Computed values

Q: What does GGA-PBEsol give for Cu<sub>6</sub>ZnAl (P-6m2)?
A: The formation energy is -0.14 eV/atom.

Q: What does MACE-MPA-0 (machine-learned potential) give for Na4AuHCl2 (P2/m)?
A: The formation energy is -0.98 eV/atom.

Task: estimate the LDA result for Cd<sub>4</sub>Zn<sub>4</sub>S<sub>5</sub>Se<sub>3</sub> (P3m1) (remark: doubtful: it includes the strain energy of another functional's geometry).
Answer: formation energy -0.66 eV/atom

Q: What does r²SCAN give for VPdGa<sub>2</sub> (P4/mmm)?
A: The formation energy is -0.39 eV/atom.